Computed values

compound  space group  method  remark  energy of mixing from CdZn2Te3 and CdMg2Te3 in the Cc structure [meV/atom]
Cd2 Mg3 Te6 Zn1  P1  PBEsol+U  doubtful: it includes the strain energy of another functional's geometry  4.627